First-principles data

| formula | space group | method | remark | result | expt. |
|---|---|---|---|---|---|
| Mn3RuGaSb5 | P21/c | r2SCAN+rVV10 | the magnetic order is undecided | largest site-resolved magnetic moment 3.86 μB; volume magnetization μ_0M 0.62 T; unsigned degree of spin polarisation at E_F 8 %; min(E_non-FM) − E_FM 0.0 meV per magnetic atom | - |
| BiRu2O5 | P21/m | r2SCAN+rVV10 | - | atomic volume 11.7 A^3/atom | - |
| monoclinic La₂PdSiO₆ | P2₁/c, No. 14 | r2SCAN+rVV10 | - | ρ_calc 5.98 g/cc; energy relative to the most stable decomposition products 78 meV per atom; atomization energy per atom 6.45 eV per atom | - |
| tetragonal K₇Mg₃Os₂Ta₂O₁₂F₉ | P4/nmm, No. 129 | DFT-HSE06 | - | calculated energy band gap 1.20 eV | - |
| orthorhombic Ti₃Cr₂MnGe₃ | Amm2, No. 38 | DFT-r2SCAN | - | atomic volume 15.1 A^3/atom | - |
| orthorhombic BiVO₄ | Cmce, No. 64 | DFT-r2SCAN | - | magnetization M 0.00 μB/atom | - |
| cubic CsAg | Fm-3m, No. 225 | DFT-r2SCAN | - | calculated energy band gap 1.24 eV | - |
| rutile MgF₂ | P4₂/mnm, No. 136 | diffusion Monte Carlo on cohesion (with LDA's fixed nodes) | - | atomisation energy per atom calculated with diffusion QMC 4.96 eV per atom | cohesive energy 363.7 kcal/mol (298 K) |
| tetragonal RbTc₄O₈ | I4/m, No. 87 | DFT-r2SCAN | - | E_f -1.66 eV per atom | - |
| Bi2Mg9Te6 | C2 | r2SCAN+rVV10 | - | E_f -0.76 eV per atom | - |
| tetragonal Na₂SrSi₄ | I-42m, No. 121 | DFT-r2SCAN | - | atomic volume 25.6 A^3/atom | - |
| orthorhombic BeMnAl₂O₆ | Pna2₁, No. 33 | DFT-HSE06 | - | calculated direct gap E_g^dir 3.96 eV; ρ_calc 4.21 g/cc; energy relative to the most stable decomposition products -2 meV per atom | - |